r2SCAN gives a scandium-for-tantalum substitution in tetragonal Nb2TaW5 in I4/mmm (1-in-4 replacement) an electronic DOS in a window of about ±0.4 eV centered on the Fermi energy of 0.610 states/eV per atom.
HSE06 gives tetragonal NbPt9Zn2 in P4/mmm an electronic DOS in a window of about ±0.4 eV centered on the Fermi energy of 0.482 states/eV per atom.
optB88-vdW gives a rhenium-for-molybdenum substitution in monoclinic Ge4MoNb in C2/m (1-in-6 replacement) an electronic DOS in a window of about ±0.4 eV centered on the Fermi energy of 0.333 states/eV per atom.
optPBE-vdW predicts that Zn substituting for Pt (site 2 of 4) in Zr2NbPt9 in P4/mmm (1 in 18) (remark: doubtful: the average over energy may be far from the value at the Fermi level itself, and can even change the other way) has an electronic DOS in a window of about ±0.4 eV centered on the Fermi energy of 0.829 states/eV per atom.
r2SCAN predicts that a neutral vacant arsenic site (site 3 of 3) in monoclinic AlAs3Ga7N5 in Cm (calculated in a cell of 32 atoms) has an electronic DOS in a window of about ±0.4 eV centered on the Fermi energy of 0.118 states/eV per atom.
optB88-vdW predicts that monoclinic Sn2Ti5 in C2/m has an electronic DOS in a window of about ±0.4 eV centered on the Fermi energy of 1.206 states/eV per atom.
vdW-DF gives a neutral germanium-on-palladium antisite defect in tetragonal Ge2PdRhSr in I-4m2 (calculated in a cell of 25 atoms) an electronic DOS in a window of about ±0.4 eV centered on the Fermi energy of 0.539 states/eV per atom.
rVV10 predicts that a lead-for-nickel substitution in tetragonal HfNi2Si2 in I4/mmm (10% Pb-doped) has an electronic DOS in a window of about ±0.4 eV centered on the Fermi energy of 0.412 states/eV per atom.
TASK gives a sodium-for-tantalum substitution in C40 Ge2Ta (16.7% Na-doped) an electronic DOS in a window of about ±0.4 eV centered on the Fermi energy of 0.292 states/eV per atom.
TM predicts that SnSi3C in Cm has an electronic DOS in a window of about ±0.4 eV centered on the Fermi energy of 0.166 states/eV per atom.
optB88-vdW gives a neutral vacant germanium site in tetragonal Ge2SnSr2 in P4/mbm (calculated in a cell of 30 atoms) an electronic DOS in a window of about ±0.4 eV centered on the Fermi energy of 0.440 states/eV per atom.
PBEsol predicts that Hf substituting for Al in B2 CoAl in Pm-3m (1 in 16) has an electronic DOS in a window of about ±0.4 eV centered on the Fermi energy of 0.548 states/eV per atom.
PBEsol predicts that a neutral iron-on-sulfur antisite defect in tetragonal FeNi2S4 in I41/amd (calculated in a cell of 28 atoms) has an electronic DOS in a window of about ±0.4 eV centered on the Fermi energy of 0.584 states/eV per atom, a spin polarization near EF of -8.68 %, a total spin magnetic moment of the cell of 4.815 Bohr magnetons and a maximum site-projected spin moment of 3.059 Bohr magnetons.
OFR2 predicts that an antimony-for-silicon substitution (site 3 of 3) in monoclinic Au5Ca4Si3 in Cm (1-in-9 replacement) has an electronic DOS in a window of about ±0.4 eV centered on the Fermi energy of 0.330 states/eV per atom.
LDA predicts that cubic Pd12V in Im-3 has an electronic DOS in a window of about ±0.4 eV centered on the Fermi energy of 1.272 states/eV per atom.
r²SCAN+SOC predicts that a neutral Zn vacancy in ZnWF6 in R-3 (32-atom cell) has an electronic DOS in a window of about ±0.4 eV centered on the Fermi energy of 0.530 states/eV per atom.
r2SCAN predicts that tetragonal Co5PdPt2 in I4/mmm has an electronic DOS in a window of about ±0.4 eV centered on the Fermi energy of 0.831 states/eV per atom, a spin polarization near EF of -70.69 % and a maximum site-projected spin moment of 2.170 Bohr magnetons.
r2SCAN gives rhombohedral Al8Ni6Zn in R-3 an electronic DOS in a window of about ±0.4 eV centered on the Fermi energy of 0.302 states/eV per atom.
r2SCAN predicts that a tungsten-for-scandium substitution (8-fold site) in rhombohedral AgPd4Sc3 in R-3m (1-in-12 replacement) has an electronic DOS in a window of about ±0.4 eV centered on the Fermi energy of 0.588 states/eV per atom.
HISS gives a neutral vacant antimony site (4-fold site) in tetragonal AgBaCuSb2 in P4/nmm (calculated in a cell of 30 atoms) an electronic DOS in a window of about ±0.4 eV centered on the Fermi energy of 0.254 states/eV per atom.
r²SCAN+SOC gives P substituting for Sb in Ga4N2AsSb in P-4m2 (1 in 4) (remark: doubtful) an electronic DOS in a window of about ±0.4 eV centered on the Fermi energy of 0.116 states/eV per atom.
HSE06 predicts that rhombohedral ordered Hf0.25Ti1.75CN in R3m has an electronic DOS in a window of about ±0.4 eV centered on the Fermi energy of 0.208 states/eV per atom.
r2SCAN gives a manganese-for-nickel substitution (site 3 of 3) in tetragonal La2Ni3P4 in P-4m2 (1-in-12 replacement) an electronic DOS in a window of about ±0.4 eV centered on the Fermi energy of 0.386 states/eV per atom, a spin polarization near EF of -5.59 %, a total spin magnetic moment of the cell of 4.081 Bohr magnetons and a maximum site-projected spin moment of 3.503 Bohr magnetons.
HSE06 predicts that a nitrogen-for-oxygen substitution in cubic O2U in Fm-3m (1-in-16 replacement) (remark: doubtful: the cells may be in different spin or electronic states, so their differences needn't come from the stated change) has an electronic DOS in a window of about ±0.4 eV centered on the Fermi energy of 0.392 states/eV per atom and a spin polarization near EF of 100 %.
SOGGA gives orthorhombic Cu10MgSr in Pmmm an electronic DOS in a window of about ±0.4 eV centered on the Fermi energy of 0.352 states/eV per atom.
HSE06 predicts that Ge substituting for Ga in CaPtPdGa2 in I-4m2 (1 in 10) has an electronic DOS in a window of about ±0.4 eV centered on the Fermi energy of 0.391 states/eV per atom.
r²SCAN+SOC gives a neutral Cu vacancy in NbCuAl2 in P4/mmm (32-atom cell) an electronic DOS in a window of about ±0.4 eV centered on the Fermi energy of 0.286 states/eV per atom.
MS-B86bl predicts that a magnesium-for-indium substitution in orthorhombic In4NiPd in Fmmm (1-in-16 replacement) has an electronic DOS in a window of about ±0.4 eV centered on the Fermi energy of 0.436 states/eV per atom.
r²SCAN+rVV10 predicts that rhombohedral Ag5In in R3m (remark: doubtful) has an electronic DOS in a window of about ±0.4 eV centered on the Fermi energy of 0.233 states/eV per atom.
revTPSS gives W3MoC4 in P-6m2 an electronic DOS in a window of about ±0.4 eV centered on the Fermi energy of 0.176 states/eV per atom.
HSE06 gives a zirconium-for-yttrium substitution (10-fold site) in monoclinic Ge6NiY2 in Pm (1-in-8 replacement) an electronic DOS in a window of about ±0.4 eV centered on the Fermi energy of 0.206 states/eV per atom.
r²SCAN+SOC predicts that ZrCu4Al in F-43m has an electronic DOS in a window of about ±0.4 eV centered on the Fermi energy of 0.517 states/eV per atom.